Calculated properties

Compound & Symmetry & Case & Method & Remark & Lowest eigenvalue of the saddle-point elastic dipole tensor relative to the orientation-averaged ground state (positive for lattice expansion) [eV] & Intermediate principal value of the saddle-point elastic dipole tensor relative to the orientation-averaged ground state (positive = expansive) [eV] & Largest principal value of the saddle-point elastic dipole tensor relative to the orientationally averaged ground-state dipole tensor (positive for lattice expansion) [eV] \\
\hline
cubic gallium monoarsenide & - & Mo interstitial migration, path: the lowest for long-range travel, charge +2 & hybrid DFT (HSE06) & a change of spin could lower the barrier; the same calculation in r2SCAN missed its lab check & 4.7 & 7.9 & 8.0 \\
zinc-blende ZnS & - & B interstitial migration, path: the lowest for long-range travel, charge +3 & DD-r²SCAN & a rival form or path lies close; not checked against measurements & -7.2 & -4.8 & 0.0 \\
theta-Al2O3 & C2/m & Zn migration by the interstitial mechanism, path: the lowest for long-range travel along one line, charge 0 & hybrid DFT (HSE06) & a rival form or path lies close; not checked against measurements & 0.9 & 2.9 & 12.7 \\